Calculated properties

TASK gives O vacancy near the amorphous SiO2/amorphous InGaZnO4 interface (distance to interface 2 = 4.3 Å, in a-InGaZnO4, Zn coordination number 4) (remark: one site in one model; a metastable level in HSE06; includes a wider rearrangement of the stack; the same calculation in HSE06 missed its lab check) an E(+1/0) − EV, with EV of amorphous InGaZnO4 of 1.46 eV.